First-principles data

formula	space group	system	theory	remark	substitution energy [eV]
beta-Li3TaO4	C2/c	Re substituting for Ta, 1 in 4	GGA-PBEsol	-	5.76
Sc₆Al₂CO	Fm3̄m, #225	gallium substituting for aluminum, substituted fraction x = 1/8	r²SCAN+D3(BJ)+SOC	-	-0.46
Sn₅Ge₈Si	Cm, #8	antimony substituting for tin (site 2 of 5), substituted fraction x = 1/15	PET-OMat-S+D3(BJ) (machine-learned potential)	-	0.39
Nb3B4	C2/m	V substituting for Nb (7-fold site), 1 in 15	r²SCAN+SOC	doubtful: it includes the strain energy of another functional's geometry	0.20
MnCN₂ (manganese carbodiimide)	R3̄m, #166	phosphorus substituting for nitrogen, substituted fraction x = 1/16	GGA-PBEsol	-	2.10
ScTa₂Al₄	I4/mmm, #139	tungsten substituting for scandium, substituted fraction x = 1/4	r²SCAN+rVV10	doubtful: it includes the strain energy of another functional's geometry	2.85
Sb₄Te₃	R3̄m, #166	iron substituting for antimony (site 2 of 4), substituted fraction x = 1/32	r²SCAN+rVV10	-	0.40
BaYB12	Fm-3m	La substituting for Ba, 1 in 4	r²SCAN	-	-0.81
Ni₅Al	Cmmm, #65	zinc substituting for aluminum, substituted fraction x = 1/6	PET-OMat-S (machine-learned potential)	-	1.21
HNiOCl	Cm, #8	antimony substituting for nickel, substituted fraction x = 1/9	r²SCAN	doubtful: it includes the strain energy of another functional's geometry	2.05
Mg2CdZnS4	I-42m	Sb substituting for Cd, 1 in 5	r²SCAN+D3(BJ)-ATM	-	3.26
PbSn₂S₃	P3̄m1, #164	silver substituting for lead, substituted fraction x = 1/4	MACE-MPA-0 (machine-learned potential)	-	0.95
TiCu3Zn4	P4/mmm	Pd substituting for Cu (site 3 of 3), 1 in 12	optB86b-vdW	doubtful: it includes the strain energy of another functional's geometry	-0.56
MgCdZnSe3	Imm2	Fe substituting for Zn, 1 in 5	MACE-MPA-0 (machine-learned potential)	-	1.59
L12 TaCo₃	-	lithium substituting for cobalt, substituted fraction x = 1/24	HSE06	-	0.81
ordered Sr₀.₂₅Ca₀.₇₅Pt₂	Cm, #8	lanthanum substituting for calcium (next to 1 Ca, 12 Pt and 3 Sr), substituted fraction x = 1/9	r²SCAN	-	-0.47